DFT results

Calculations on tetragonal CdBeGeTe₄ (I4̄, tetragonal) with PBEsol (remark: without LO-TO splitting) yield a highest zone-center phonon frequency of 452 cm⁻¹.
With r2SCAN, we obtain for hexagonal AgCaSb (P6₃mc, hexagonal) (remark: without LO-TO splitting) a highest zone-center phonon frequency of 218 cm⁻¹.
With HSE06, we obtain for WPt5 (P-62m) (remark: without LO-TO splitting) a highest zone-center phonon frequency of 189 cm⁻¹.
Calculations on trigonal Pt₂Zr₃ (P3̄m1, trigonal) with HSE06 (remark: without LO-TO splitting) yield a highest zone-center phonon frequency of 184 cm⁻¹.